- CsKNa2Se2 in P4mm, tetragonal: r2SCAN+rVV10 ΔE(VB1–VB2) 0.00 eV
- Cs2PbCd2S4 in C2/m, monoclinic: r2SCAN+rVV10 ΔE(VB1–VB2) 0.78 eV
- ZrH2Se in R3m, rhombohedral: r2SCAN ΔE(VB1–VB2) 1.48 eV
- half-Heusler ScPtSb in F-43m: r2SCAN ΔE(VB1–VB2) 0.00 eV
- C8H10N2OS in P-1, triclinic: r2SCAN+rVV10 ΔE(VB1–VB2) 0.15 eV
- Ca4AsCl5 in C2/m, monoclinic: r2SCAN+rVV10 ΔE(VB1–VB2) 0.69 eV
- cadmium pyrovanadate in C2/m, monoclinic: r2SCAN ΔE(VB1–VB2) 0.19 eV
- HgZn2S3 in Fdd2: r2SCAN ΔE(VB1–VB2) 0.00 eV
- Sr2MgSb2 in Cmc2_1, orthorhombic: r2SCAN+rVV10 ΔE(VB1–VB2) 0.00 eV
- C26H31NO3 in P1, triclinic: r2SCAN+rVV10 ΔE(VB1–VB2) 0.22 eV
- SrPtH2Cl8 in P-1, triclinic: r2SCAN+rVV10 ΔE(VB1–VB2) 0.38 eV
- CsLiThSe3 in Cmcm, orthorhombic: r2SCAN+rVV10 ΔE(VB1–VB2) 0.00 eV
- BaCa2V2O8 in R-3m, rhombohedral: r2SCAN ΔE(VB1–VB2) 0.01 eV
- RbKLi2Se2 in P4mm: r2SCAN+rVV10 ΔE(VB1–VB2) 0.00 eV
- RaBe2N2 in I4/mcm, tetragonal: r2SCAN ΔE(VB1–VB2) 0.02 eV
- CaBiF5 in C2/c, monoclinic: r2SCAN ΔE(VB1–VB2) 0.42 eV
- K2Tl2PbCl6 in C2/m, monoclinic: r2SCAN+rVV10 ΔE(VB1–VB2) 0.42 eV
- RbLaTeBr2 in Cmcm: r2SCAN+rVV10 ΔE(VB1–VB2) 0.00 eV
- La3NbO7 in Cmcm: r2SCAN ΔE(VB1–VB2) 0.03 eV
- Na3AlSe3 in P2_1/c, monoclinic: r2SCAN+rVV10 ΔE(VB1–VB2) 0.00 eV
- LiSnF5 in C2/c, monoclinic: r2SCAN ΔE(VB1–VB2) 0.00 eV
- Cs2ZrSe3 in Cmcm, orthorhombic: r2SCAN+rVV10 ΔE(VB1–VB2) 0.09 eV
- PrIn2Cl5 in Pnma, orthorhombic: r2SCAN+rVV10 ΔE(VB1–VB2) 0.21 eV
- C13H16ClNOS in P-1, triclinic: r2SCAN+rVV10 ΔE(VB1–VB2) 0.00 eV